r²SCAN predicts that Nb2Mn3Ru [P63/mmc] has a net magnetization of 0.00 μ_B/atom.
HSE gives Sm₅DyN₆ [C2/m, No. 12] (remark: 4f levels left out) a theoretical smallest valence-to-conduction band separation at the same k-point of 0.92 eV.
r2SCAN shifted to the HSE06 gap predicts that InVO4 [C2/m] has a photon energy hν at the 1 per micron onset of direct absorption of 3.64 eV, a theoretical absorption edge offset above Eg of 0.22 eV, a photon energy hν at the 10 per micron onset of direct absorption of 3.75 eV, an α at 589 nm (direct transitions only) of 0.00 per μm and an ideal solar conversion efficiency of a 0.5 micron thick PV cell without phonon-assisted absorption of 0.7 %.
r2SCAN+SOC gives Co₂Ni [Cmcm, No. 63] a m_orb(Co) for M ∥ a of 0.074 μB, a m_orb(Ni) for M ∥ a of 0.038 μB, an orbital moment μL of Co for b-axis magnetisation of 0.068 μB and an orbital moment μL of Ni for b-axis magnetisation of 0.039 μB.
r²SCAN gives Ba3Ag2Sn9 [Immm] a Drude plasma frequency of 3.40 eV, an rms electron group velocity at EF of 7.34 ×10⁵ m/s, a ρλ of 34.5 ×10⁻¹⁶ Ω m², a lowest plasma frequency ωp of 2.55 eV, a maximum plasma frequency of 4.53 eV and a ρλ product along the best axis of 22.2 ×10⁻¹⁶ Ω m².
r²SCAN gives PbGaO(BO3) [Pnma] a conduction-band density-of-states effective mass of 2.6 mₑ, an effective density of states in the conduction band at 300 K of 1e+20 cm^-3, an energy separation to the next conduction band of 0.20 eV, an effective mass (holes) of 2.1 mₑ, a hole DOS effective mass of 3.6 mₑ and a NV (300 K) of 1.7e+20 cm^-3.
r²SCAN gives Sc₃Co₂Pd [P4/mmm, No. 123] (remark: metallic, and in good metals electrons carry most of the heat) a K/μ of 1.80, a longitudinal wave speed cL of 5.56 km s⁻¹, a transverse sound velocity of 3.14 km s⁻¹, a Debye-averaged speed of sound of 3.49 km s⁻¹, a Debye temperature of 410 K and a lower limit of lattice thermal conductivity of 1.0 W/(m K).
r²SCAN predicts that Sr₂Pt₄ZnSb₃ [P4̄m2, No. 115] has a number of 5p electrons per antimony atom in filled states of 3.7 and a band center ε_5p − EF of occupied Sb states of -3.98 eV.
r²SCAN gives Ir₂FeGa [I4/mmm, No. 139] a volume per atom of 13.7 A^3/atom.
r²SCAN gives Na₆TlF₁₂ [R3̄, No. 148] an electron effective mass m* of 3.60 mₑ.
r²SCAN predicts that filled skutterudite NdFe₄Sb₁₂ has a Nd 5d projected DOS at the Fermi level (states/eV per Nd atom) of 0.34, a Fe 3d projected DOS at the Fermi level (states/eV per Fe atom) of 0.46, a Sb 5s projected DOS at the Fermi level (states/eV per Sb atom) of 0.012 and a Sb 5p projected DOS at the Fermi level (states/eV per Sb atom) of 0.093.
r²SCAN gives ErPtSi [Pnma, No. 62] (remark: metallic, and in good metals electrons carry most of the heat) a K/μ of 2.08, a longitudinal wave speed cL of 4.51 km s⁻¹, a transverse sound velocity of 2.44 km s⁻¹, a Debye-averaged speed of sound of 2.72 km s⁻¹, a Debye temperature of 309 K and a lower limit of lattice thermal conductivity of 0.76 W/(m K).
r²SCAN gives TlErMo₂O₈ [P3̄m1, No. 164] a formation energy of -2.44 eV/atom.
r2SCAN+U gives FeCr2IrO8 [Cmmm] a size of the spin moment per iron atom with spin-orbit interaction included of 3.89 μB, a size of the spin moment per chromium atom with spin-orbit interaction included of 1.88 μB, a size of the spin moment per oxygen atom with spin-orbit interaction included of 0.15 μB and a spin contribution to the total magnetic moment with SOC of 1.32 μB per formula unit.
r2SCAN+rVV10 gives Ba₃Al₂Bi₄ [C2/c, No. 15] a volume per atom of 37.8 A^3/atom.
r2SCAN+rVV10 gives RbPbTaS₄ [P2₁/m, No. 11] a principal component of the electric field gradient at the rubidium site of -1.25 ×10²¹ V/m², an asymmetry parameter η of the Rb EFG tensor of 0.69, an absolute value of eQV_zz/h at the rubidium nucleus of 4.05 MHz, a highest ν_NQR(Rb) of 2.18 MHz, a principal component of the electric field gradient at the lead site of 19.8 ×10²¹ V/m² and an asymmetry parameter η of the Pb EFG tensor of 0.26.